DFT results

We ran LDA on hexagonal Zr4GaSnC2 (11-20) in P-6m2, hexagonal (5.0 Å film) (remark: doubtful) and found that its density of states within about 0.2 eV of the Fermi energy is 0.736 states/eV per atom. We ran PBEsol on the (001) surface of HfVO4 in P21/c (4.9 Å film) and found that its density of states within about 0.2 eV of the Fermi energy is 0.215 states/eV per atom, its spin polarization near the Fermi level is 62.28 % and its largest on-site spin moment is 0.636 μB. We ran HLE17 on W3MoCr2 in P4/mmm and found that its density of states within about 0.2 eV of the Fermi energy is 0.519 states/eV per atom. We ran LDA on tetragonal Zr8Au (1 0 0) in I4/mmm, tetragonal (9.6 Å film) and found that its density of states within about 0.2 eV of the Fermi energy is 1.362 states/eV per atom. When trigonal Co2Pd3Ni (11-20) in P3m1, trigonal (7.9 Å film) is calculated with PBEsol, the density of states within about 0.2 eV of the Fermi energy is 1.413 states/eV per atom, the spin polarization near the Fermi level is -55.13 % and the largest on-site spin moment is 2.006 μB. We ran PBEsol on rhombohedral MgHfAs2 (11-20) in R-3m, rhombohedral (9.5 Å film) and found that its density of states within about 0.2 eV of the Fermi energy is 0.320 states/eV per atom. When RuPt5Pd4 in P4/mmm is calculated with PBEsol, the density of states within about 0.2 eV of the Fermi energy is 1.581 states/eV per atom, the Voigt–Reuss–Hill shear modulus is 86.25 GPa, the VRH Young's modulus is 232.8 GPa, the elastic stiffness constant C11 is 408.1 GPa, the elastic stiffness constant C12 is 163.3 GPa and the elastic stiffness constant C13 is 212.9 GPa. We ran HSE12 on monoclinic MgGaAs (0 0 1) in C2, monoclinic (15.0 Å film) and found that its density of states within about 0.2 eV of the Fermi energy is 0.035 states/eV per atom. We ran PBEsol on tetragonal Ba3Ni2O6 (1 0 1) in I4/mmm, tetragonal (7.6 Å film) and found that its density of states within about 0.2 eV of the Fermi energy is 0.461 states/eV per atom, its spin polarization near the Fermi level is 2.01 % and its largest on-site spin moment is 0.754 μB. We ran r2SCAN+SOC on rhombohedral Pd2Sn4Sb (10-11) in R-3m, rhombohedral (7.7 Å film) and found that its density of states within about 0.2 eV of the Fermi energy is 0.482 states/eV per atom. We ran r²SCAN on Nb4W3 in R-3m and found that its density of states within about 0.2 eV of the Fermi energy is 0.782 states/eV per atom. When trigonal TiTa2Mo6 (11-20) in P-31m, trigonal (7.7 Å film) is calculated with HSE06, the density of states within about 0.2 eV of the Fermi energy is 0.674 states/eV per atom.